Calculated properties

crystal	space group	system	functional	result
Sr2Pt3LiSb4	P-4m2	-	r2SCAN	theoretical E_gap 0.0 eV
orthorhombic hafnium sulfide HfS3	Cmcm	+1% biaxial strain in the (010) plane	PET-MAD-S 1.6+D3(BJ) (machine-learned potential)	energy difference ΔE with respect to the unstrained lattice 1.714 meV atom⁻¹; direction-averaged in-plane stress σ_ip (positive for tension) 1.311 GPa